DD-RSH-CAM with spin-orbit coupling predicts that tetragonal SnTiO3 has a theoretical DD-RSH-CAM direct–fundamental gap difference E_g,dir − E_g of 0.87 eV.
DD-RSH-CAM with spin-orbit coupling predicts that AlZn2AsSe2 (space group Cmc21) has a theoretical DD-RSH-CAM direct–fundamental gap difference E_g,dir − E_g of 0.00 eV.
DD-RSH-CAM with spin-orbit coupling gives Ba2CsSiO4F (space group I4/mcm) a theoretical DD-RSH-CAM direct–fundamental gap difference E_g,dir − E_g of 0.02 eV.
DD-RSH-CAM with spin-orbit coupling predicts that MoW3S8 (space group P-6m2) has a theoretical DD-RSH-CAM direct–fundamental gap difference E_g,dir − E_g of 0.34 eV.